At the r²SCAN level, La2YIr9 (space group R-3m) shows an orbital-resolved DOS at E_F for La 5d (eV⁻¹ per La atom) of 0.27, an orbital-resolved DOS at E_F for La 4f (eV⁻¹ per La atom) of 0.054, an orbital-resolved DOS at E_F for Y 4d (eV⁻¹ per Y atom) of 0.37 and an orbital-resolved DOS at E_F for Ir 5d (eV⁻¹ per Ir atom) of 0.86.
At the r²SCAN level, Sc2NiPt3Ga2 (space group P3m1, #156) shows an orbital-resolved DOS at E_F for Sc 3d (eV⁻¹ per Sc atom) of 0.73, an orbital-resolved DOS at E_F for Ni 3d (eV⁻¹ per Ni atom) of 0.54, an orbital-resolved DOS at E_F for Pt 5d (eV⁻¹ per Pt atom) of 0.22, an orbital-resolved DOS at E_F for Ga 4s (eV⁻¹ per Ga atom) of 0.039 and an orbital-resolved DOS at E_F for Ga 4p (eV⁻¹ per Ga atom) of 0.75.
According to r2SCAN+rVV10, SnTe (tin(II) telluride) (space group Pm-3m, #221) has an orbital-resolved DOS at E_F for Sn 5s (eV⁻¹ per Sn atom) of 0.16, an orbital-resolved DOS at E_F for Sn 5p (eV⁻¹ per Sn atom) of 0.31, an orbital-resolved DOS at E_F for Te 5s (eV⁻¹ per Te atom) of 0.013 and an orbital-resolved DOS at E_F for Te 5p (eV⁻¹ per Te atom) of 0.88.
At the r²SCAN level, SrAu2Si2 (space group I4/mmm, #139) shows an orbital-resolved DOS at E_F for Sr 4d (eV⁻¹ per Sr atom) of 0.40, an orbital-resolved DOS at E_F for Au 5d (eV⁻¹ per Au atom) of 0.12 and an orbital-resolved DOS at E_F for Si 3p (eV⁻¹ per Si atom) of 0.42.
At the r²SCAN level, YSc2Rh (space group Immm) shows an orbital-resolved DOS at E_F for Y 4d (eV⁻¹ per Y atom) of 0.83, an orbital-resolved DOS at E_F for Sc 3d (eV⁻¹ per Sc atom) of 1.07 and an orbital-resolved DOS at E_F for Rh 4d (eV⁻¹ per Rh atom) of 0.26.
At the r2SCAN+rVV10 level, IrPtBi6 (space group C2/m) shows an orbital-resolved DOS at E_F for Ir 5d (eV⁻¹ per Ir atom) of 0.79, an orbital-resolved DOS at E_F for Pt 5d (eV⁻¹ per Pt atom) of 0.49, an orbital-resolved DOS at E_F for Bi 6s (eV⁻¹ per Bi atom) of 0.098 and an orbital-resolved DOS at E_F for Bi 6p (eV⁻¹ per Bi atom) of 0.41.
At the r²SCAN level, V4CSe5 (space group C2/m) shows an orbital-resolved DOS at E_F for V 3d (eV⁻¹ per V atom) of 0.48, an orbital-resolved DOS at E_F for C 2p (eV⁻¹ per C atom) of 0.023 and an orbital-resolved DOS at E_F for Se 4p (eV⁻¹ per Se atom) of 0.10.
At the r²SCAN level, TiNiPd (space group C2/m, #12) shows an orbital-resolved DOS at E_F for Ti 3d (eV⁻¹ per Ti atom) of 0.78, an orbital-resolved DOS at E_F for Ni 3d (eV⁻¹ per Ni atom) of 0.33 and an orbital-resolved DOS at E_F for Pd 4d (eV⁻¹ per Pd atom) of 0.12.
At the r²SCAN level, Ba2SrAg6 (space group P6/mmm) shows an orbital-resolved DOS at E_F for Ba 5d (eV⁻¹ per Ba atom) of 0.51, an orbital-resolved DOS at E_F for Sr 4d (eV⁻¹ per Sr atom) of 0.37 and an orbital-resolved DOS at E_F for Ag 4d (eV⁻¹ per Ag atom) of 0.022.
At the r²SCAN level, Pd3Cd (space group I4/mmm) shows an orbital-resolved DOS at E_F for Pd 4d (eV⁻¹ per Pd atom) of 0.55 and an orbital-resolved DOS at E_F for Cd 4d (eV⁻¹ per Cd atom) of 0.008.
At the r²SCAN level, MgPdZn (space group Cmcm, #63) shows an orbital-resolved DOS at E_F for Pd 4d (eV⁻¹ per Pd atom) of 0.10 and an orbital-resolved DOS at E_F for Zn 3d (eV⁻¹ per Zn atom) of 0.004.
At the r²SCAN level, NbCrNi6 (space group Pmm2, #25) shows an orbital-resolved DOS at E_F for Nb 4d (eV⁻¹ per Nb atom) of 0.43, an orbital-resolved DOS at E_F for Cr 3d (eV⁻¹ per Cr atom) of 1.11 and an orbital-resolved DOS at E_F for Ni 3d (eV⁻¹ per Ni atom) of 0.57.
According to r²SCAN, Mg2RhPd (space group Fm-3m, #225) has an orbital-resolved DOS at E_F for Rh 4d (eV⁻¹ per Rh atom) of 0.36 and an orbital-resolved DOS at E_F for Pd 4d (eV⁻¹ per Pd atom) of 0.10.
According to r²SCAN, ScBe13 (space group Fm-3c, #226) has an orbital-resolved DOS at E_F for Sc 3d (eV⁻¹ per Sc atom) of 0.78.
According to r²SCAN, Mg4Pd5Ag (space group P4/mmm, #123) has an orbital-resolved DOS at E_F for Pd 4d (eV⁻¹ per Pd atom) of 0.15 and an orbital-resolved DOS at E_F for Ag 4d (eV⁻¹ per Ag atom) of 0.041.
According to r2SCAN+rVV10, BaPdAuBi2 (space group P21/m) has an orbital-resolved DOS at E_F for Ba 5d (eV⁻¹ per Ba atom) of 0.29, an orbital-resolved DOS at E_F for Pd 4d (eV⁻¹ per Pd atom) of 0.27, an orbital-resolved DOS at E_F for Au 5d (eV⁻¹ per Au atom) of 0.11, an orbital-resolved DOS at E_F for Bi 6s (eV⁻¹ per Bi atom) of 0.032 and an orbital-resolved DOS at E_F for Bi 6p (eV⁻¹ per Bi atom) of 0.51.
According to r²SCAN, Pd8Te (space group I4/mmm, #139) has an orbital-resolved DOS at E_F for Pd 4d (eV⁻¹ per Pd atom) of 0.98, an orbital-resolved DOS at E_F for Te 5s (eV⁻¹ per Te atom) of 0.13 and an orbital-resolved DOS at E_F for Te 5p (eV⁻¹ per Te atom) of 0.31.
According to r²SCAN, CaYZn2Al2 (space group P-3m1, #164) has an orbital-resolved DOS at E_F for Ca 3d (eV⁻¹ per Ca atom) of 0.44, an orbital-resolved DOS at E_F for Y 4d (eV⁻¹ per Y atom) of 0.66, an orbital-resolved DOS at E_F for Zn 3d (eV⁻¹ per Zn atom) of 0.014 and an orbital-resolved DOS at E_F for Al 3p (eV⁻¹ per Al atom) of 0.45.
At the r²SCAN level, Ni5Pt (space group P-62m) shows an orbital-resolved DOS at E_F for Ni 3d (eV⁻¹ per Ni atom) of 1.39 and an orbital-resolved DOS at E_F for Pt 5d (eV⁻¹ per Pt atom) of 0.81.
According to r²SCAN, Ti6CoBi2 (space group P-62m, #189) has an orbital-resolved DOS at E_F for Ti 3d (eV⁻¹ per Ti atom) of 0.66, an orbital-resolved DOS at E_F for Co 3d (eV⁻¹ per Co atom) of 0.52, an orbital-resolved DOS at E_F for Bi 6s (eV⁻¹ per Bi atom) of 0.004 and an orbital-resolved DOS at E_F for Bi 6p (eV⁻¹ per Bi atom) of 0.043.
At the r²SCAN level, La2CePt3Sn3 (space group Amm2) shows an orbital-resolved DOS at E_F for La 5d (eV⁻¹ per La atom) of 0.31, an orbital-resolved DOS at E_F for La 4f (eV⁻¹ per La atom) of 0.032, an orbital-resolved DOS at E_F for Ce 5d (eV⁻¹ per Ce atom) of 0.31, an orbital-resolved DOS at E_F for Ce 4f (eV⁻¹ per Ce atom) of 0.20, an orbital-resolved DOS at E_F for Pt 5d (eV⁻¹ per Pt atom) of 0.11 and an orbital-resolved DOS at E_F for Sn 5s (eV⁻¹ per Sn atom) of 0.032.
At the r2SCAN+U level, LaCu3Rh4O12 (space group Im-3) shows an orbital-resolved DOS at E_F for La 5d (eV⁻¹ per La atom) of 0.013, an orbital-resolved DOS at E_F for La 4f (eV⁻¹ per La atom) of 0.016, an orbital-resolved DOS at E_F for Cu 3d (eV⁻¹ per Cu atom) of 0.012, an orbital-resolved DOS at E_F for Rh 4d (eV⁻¹ per Rh atom) of 0.38 and an orbital-resolved DOS at E_F for O 2p (eV⁻¹ per O atom) of 0.12.
At the r2SCAN+rVV10 level, Tl2Sn2Se3 (space group C2/m) shows an orbital-resolved DOS at E_F for Tl 6s (eV⁻¹ per Tl atom) of 0.00, an orbital-resolved DOS at E_F for Tl 6p (eV⁻¹ per Tl atom) of 0.001, an orbital-resolved DOS at E_F for Sn 5s (eV⁻¹ per Sn atom) of 0.00, an orbital-resolved DOS at E_F for Sn 5p (eV⁻¹ per Sn atom) of 0.001 and an orbital-resolved DOS at E_F for Se 4p (eV⁻¹ per Se atom) of 0.00.
According to r2SCAN+rVV10, La4GaTeSe2 (space group P2/m, #10) has an orbital-resolved DOS at E_F for La 5d (eV⁻¹ per La atom) of 0.70, an orbital-resolved DOS at E_F for La 4f (eV⁻¹ per La atom) of 0.13, an orbital-resolved DOS at E_F for Ga 4s (eV⁻¹ per Ga atom) of 0.003, an orbital-resolved DOS at E_F for Ga 4p (eV⁻¹ per Ga atom) of 0.72, an orbital-resolved DOS at E_F for Te 5s (eV⁻¹ per Te atom) of 0.002 and an orbital-resolved DOS at E_F for Te 5p (eV⁻¹ per Te atom) of 0.064.